According to GFN1-xTB (tight binding), Mo2S3Se [P3m1] (-3% uniaxial strain along [1-100]) (remark: doubtful: it relaxed to a cell whose proportions differ from the given one's by over 8%) has a lowest optical phonon at the zone centre (negative if imaginary) of 20.27 cm⁻¹. According to PBE+D3(BJ), trigonal Se [P3221] (+6.75% shear strain between [1-100] and [0001]) has a lowest optical phonon at the zone centre (negative if imaginary) of 119.8 cm⁻¹.